{"formula": "O5Ta2", "sg": "Pmmn", "xc": "optB88-vdW", "calculated E_gap [eV]": 2.2, "measured": "O5Ta2 (phase not stated): band gap 4.0 eV (approximate)"}
{"formula": "Hf2TiVO8", "sg": "C2/m", "case": "-2.4% biaxial strain in the (001) plane, other dimensions held", "xc": "GGA-PBE", "calculated E_gap [eV]": 0.0}